Calculated properties

Sn2S3Se in Pm, no. 6, +2% equibiaxial strain in (100)
functional: LDA
remark: doubtful
m_e*: 0.31 m_e

W4Se7Te in Cm, no. 8, -2.4% equibiaxial strain in (100)
functional: GFN1-xTB (tight binding)
remark: doubtful
m_e*: 0.45 m_e

NbTaLi2O6 in R-3, no. 148
functional: PBE
m_e*: 0.63 m_e

Al6Se5S, sheet
functional: PBE
remark: doubtful
m_e*: 0.51 m_e